Computed values

(110)-oriented Li1 Mn1 N2 surface (No. 122) by DFT-r2SCAN -> E_surf 1.37 J/m2